Compound, Symmetry, Case, Functional, Result
tetragonal CsPb₂F₅, #139, -, DFT (r2SCAN), electron effective mass m* 0.43 m_0
orthorhombic V₂MoAl, #40, -, AM05, calculated band gap E_g 0.00 eV
monoclinic SrSnS₂, #6, on the lattice of SrGeS2, DFT (LDA), calculated band gap E_g 0.43 eV
cubic Ir₄N, #221, -, DFT (PBEsol), Poisson's ratio ν_H in the Hill approximation 0.396; polycrystalline longitudinal elastic wave velocity v_l 4.686 km/s; polycrystalline transverse sound velocity 1.948 km/s; elastic Debye temperature θ_D 278.9 K
tetragonal ordered Cs₀.₅Rb₁.₅S, #115, -, SevenNet-l3i5+D3(BJ) (machine-learned potential), B_0 16 GPa
tetragonal Al₄AsS₃, #139, -, hybrid DFT (HSE06), calculated band gap E_g 0.00 eV
tetragonal ordered Sr₀.₇₅Ca₀.₂₅Br₂, #139, -, hybrid DFT (HSE06), calculated minimum direct energy gap 5.192 eV
trigonal MgScZr, #156, -, DFT (r2SCAN), ρ(300 K) 120.3 μΩ·cm
rhombohedral P₂Te₂S, #166, -, vdW-DF-cx, calculated band gap E_g 0.43 eV
rhombohedral Cd₄ZnSSe₄, #160, -, DFT (r2SCAN), lattice parameter a 4.227 Å; c lattice constant 52.11 Å; volumetric mass density 5.331 g/cc; mean nearest-neighbour (NN) spacing 2.560 Å
B19 TiPt, #51, -, rev-vdW-DF2, "near-Fermi-level density of states (DOS, window half-width ≈ 0.2 eV) 0.985 states/eV per atom; mean Fermi velocity ⟨v_F⟩ 3.404 10⁵ m/s"
TiVSi, P4/nmm, -1% uniaxial strain along [100], DFT (PBEsol), "near-Fermi-level density of states (DOS, window half-width ≈ 0.2 eV) 0.519 states/eV per atom; elastic strain energy -0.133 meV/atom; tension-positive uniaxial stress 0.329 GPa"